Computed values

diamond cubic Si (space group Fd-3m), Sb on Si's site next to Se on Si's site, in its lowest form at each charge
functional: HSE06
transition level above valence band (+1/0): 1.02 eV
pressure coefficient of the transition level's height above the valence band (+1/0): -6 meV/GPa
pressure coefficient of the transition level's depth below the conduction band (+1/0): -11 meV/GPa

indium gallium zinc oxide (InGaZnO4) (space group P2/m, No. 10), substitutional Mg on the Zn site next to substitutional W on the In site, Ga and Zn ordered in rows, charge +1, spin 1, on the In site with 6 O at a mean 2.19 Å, about C1 symmetry, nucleus: O with 1 W at 2.02 Å, 1 Mg at 2.05 Å and 2 In at 2.20 to 2.26 Å, 2.02 Å from the atom with the most spin
functional: r2SCAN on HSE06 geometries
remark: sensitive to the k-mesh
quadrupole coupling eQVzz/h of ¹⁷O: 1.77 MHz
net spin on the atom (in its Voronoi cell): 0.050 electrons

oxygen vacancy in amorphous In–Ga–O (In:Ga = 1:2), 180-atom model no. 4
functional: DD-PBE0
remark: a learned potential made the glass; not checked against measurements; corrected for the glass's own relaxation
long-range migration barrier from the deepest site (charge +2): 1.64 eV

2H-aluminium nitride, substitutional Ga on the Al site next to an Al-site vacancy, spin-polarized, total moment 2 μB at charge state +1 and 3 μB at charge state 0
functional: r²SCAN
remark: may be a broken-symmetry spin state; this method missed its lab check
transition level above valence band (+1/0): 0.34 eV
transition level below conduction band (+1/0): 4.57 eV

Os substituting for Pt in free-standing monolayer 1T-PtS2
functional: HSE06
remark: such sites, shapes and spins missed their lab check
net spin moment (charge -1): 1 μB
distance from the Os atom to its nearest neighbour, S (charge -1): 2.38 Å
Bader charge of the Os atom (charge -1): 0.91 e
net spin moment (charge -2): 0.0 μB
distance from the Os atom to its nearest neighbour, S (charge -2): 2.37 Å
Bader charge of the Os atom (charge -2): 0.75 e

the aqueous cleavage of the Ga-O bond of GaF2(H2O)-OGa(OH)2(H2O) (a cluster model of Ga2O3) by HCl, 3 further explicit waters, etchant at 1 mol/L, its parts already together, a path on which the metal first binds the new group
functional: ωB97M-V/C-PCM//B3LYP-D4
remark: this method missed its lab check; the change with temperature is unreliable; the metal has fewer neighbors than in many solids, so may react far more easily than its film; the metal may hold too few waters; ωB97M-V's barriers on metals are below measured ones; forms with a further bridge, which can be much lower, were left out
log10 of the Eyring rate per bond in s⁻¹ (80 °C, 1 mol/L of preassociated etchant): 5.8

neutral Y–O bond hydrolysis in Y(OH)2(H2O)–OY(OH)2(H2O) (Y2O3 cluster model) in water, neat H₂O, hydrolytic route, 3 added explicit H₂O
functional: r2SCAN-D4/SMD//B3LYP-D4
remark: this method missed its lab check; includes the metal's uptake of water; the metal may hold too few waters; forms with a further bridge, which can be much lower, were left out
Gibbs energy of the reactant complex relative to the separated reactants (25 °C): -74.6 kJ/mol
Gibbs energy of the transition state relative to the separated reactants (Y-O breaks, 25 °C): -44.4 kJ/mol
Gibbs energy of the product complex relative to the separated reactants (25 °C): -49.2 kJ/mol

β-trisilicon tetranitride, substitutional C on the Si site next to substitutional Hf on the Si site, charge -3, spin 1/2, about C1 symmetry, nucleus: Hf with 5 N at 2.03 to 2.32 Å, part of the defect, 3.17 Å from the atom with the most spin
functional: HSE06
remark: the isotropic part lacks core polarization
isotropic ¹⁷⁷Hf hyperfine coupling a: -2.52 MHz
axial ¹⁷⁷Hf hyperfine coupling b (A∥ = a + 2b): 6.14 MHz

amorphous gallium zinc oxide with an atomic Ga:Zn ratio of 5:1, O atom (bonded to 2 Ga and 1 Zn at 1.84 to 2.03 Å), non-defective cell, melt-quench realization 8
functional: r²SCAN
remark: such values missed their lab check; a learned potential made the glass
quadrupole coupling C_Q of ¹⁷O: 5.13 MHz
field-gradient asymmetry η: 0.34

the gas-phase oxidative addition CuI + CH4 → CuH(CH3)I
functional: CCSD(T)//ωB97X-D3(BJ)
remark: the same calculation in ωB97M-V missed its lab check on activation energies; a large T1 diagnostic; its basis overbinds saddles with such heavy atoms, so the barrier is probably too low
activation enthalpy at 298 K (from separated reactants, triplet path): 357.7 kJ/mol

pristine GaP(110), reaction Ga(C2H5)3(g) → Ga(C2H5)2* + C2H5* (dissociative adsorption; Ga(C2H5)2 goes to the P atom and C2H5 to the Ga atom) at two bonded surface atoms (bare Ga and bare P), 1.25 nm² supercell
functional: r2SCAN+rVV10
remark: not checked against measurements
adsorption energy before reaction (negative if bound): -1.51 eV
reaction energy (from the separated reactants to the product): -1.80 eV

hydrogen transfer from adsorbed CH3CH2C to the Si-terminated HfSi(210) surface (b < c < a setting) to form adsorbed CH3CHC
functional: harmonic transition-state theory on RPBE//rev-vdW-DF2
log10 of the forward rate constant in s⁻¹ (200 °C): 7.1
log10 of the forward rate constant in s⁻¹ (300 °C): 8.1
log10 of the forward rate constant in s⁻¹ (400 °C): 8.8
log10 of the backward rate constant in s⁻¹ (300 °C, per site at unit coverages): 9.0

the aqueous conversion of [Mn(CH2N5)(OH)(H2O)4] (octahedral, sextet, ligand bound by 1 ring N) to [Mn(CH2N5)(OH)(H2O)3] (trigonal bipyramidal, sextet, ligand bound by 1 ring N), balanced by liquid water; ligand, in any protonation state: 5-aminotetrazolate
functional: ωB97M-V/SMD//B3LYP-D4 with 12 explicit outer waters and a learned potential's vibrations
remark: not checked against measurements; unsure by about 10 kJ/mol
standard Gibbs energy change at 25 °C: 14.0 kJ/mol

Ga2O3 in the amorphous state, O atom (neighbours Ga at 1.84 Å (which has 4 O), Ga at 1.86 Å (4 O), Ga at 1.98 Å (3 O); 2.16 Å from the defect) at an O vacancy (charge 0; the missing O was bonded to 3 Ga; nearest metals Ga at 1.4 Å, Ga at 1.6 Å, Ga at 2.3 Å, Ga at 3.1 Å and Ga at 3.6 Å), 1 eV line broadening, absolute energy scale set by the measured peak of ZnO
functional: LAK with a full core hole on r2SCAN geometries
remark: not checked against measurements; a learned potential made the glass
peak cross-section of the O K-edge absorption (1st of 2 peaks): 1.35 Mb
peak cross-section of the O K-edge absorption (2nd of 2 peaks): 0.74 Mb

OH-terminated m-HfO2(-111) (terminal OH: 2.3 nm⁻², bridging OH: 2.3 nm⁻²), surface Hf atom (bonded to 6 O, and to N of the adsorbate; 1.5 Å below the adsorbate-free surface's top heavy atom; one of 2 alike) beside intact adsorbed Al(NMe2)3, adsorption density 0.76 nm⁻²
functional: HSE06 ΔSCF on r2SCAN+rVV10 geometries
remark: its lab check passed, but had no case like this; its calibration, in a metal, may not carry over; less sure, as electrons probably drifted into a level that the hole pulls down; less sure for a transition metal in a compound
core-level Hf 4f7/2 binding energy (from the vacuum level of the adsorbate-free surface, calibrated to one measured line): 21.40 eV

adlayer of Cp on Al/Cu-terminated η2-CuAl(001) (axes b < c < a), surface cell area 1.23 nm²
functional: rev-vdW-DF2
work function (3.2 per nm²): 4.07 eV
mean Bader charge per adsorbate (3.2 per nm²): -0.68 e
work function (4.1 per nm²): 4.33 eV
mean Bader charge per adsorbate (4.1 per nm²): -0.70 e
work function (4.9 per nm²): 4.27 eV
mean Bader charge per adsorbate (4.9 per nm²): -0.71 e